Calculated properties

bare Cu(111), ordered monolayer of the phosphonic acid C11H25O3P (R-PO(OH)2 → RPO3H* + ½ H2, R = undecyl), 5.21 molecules per nm², 2 per cell | rev-vdW-DF2 (remark: not checked against measurements) | reaction energy per molecule (from the uncoated surface and the gas, negative if favourable) -2.15 eV | reaction energy per area (from the uncoated surface and the gas, negative if favourable) -11.2 eV/nm² | work function of the uncoated surface 5.07 eV